Formula & Symmetry & Theory & Density [g/cm³] & Energy above competing phases [meV/atom] & Cohesive energy [eV/atom] & States at Fermi level [per eV per atom] \\
\hline
Pd7Se2 & P21/c & r²SCAN+rVV10 & 10.70 & 13 & 4.24 & 0.46 \\